compound; space group; method; magnetic moment [Bohr magnetons per atom]
Hf3Se; Cmcm, #63; DFT (r2SCAN); 0.00
La3BiO7; Cmcm, #63; hybrid DFT (HSE06); 0.00